Computed values

| Formula | Case | Theory | Remark | Average interatomic distance in the bonds that stretch [Å] | Interatomic force constant along the bond axis, from the Cartesian Hessian [eV/Å²] |
|---|---|---|---|---|---|
| H-terminated Si(100)-(2×1) (one H per dimer atom) | band of the C-H stretch of CH3 bonded to N (one mode per cell) at the reacting site after the step Si-H* + Hf(NEtMe)4 → Si-NEtMe* + HfH(NEtMe)3, lateral cell size 1.2 nm² | r2SCAN+rVV10 | the product may have lower forms | 1.096 | 28.8 |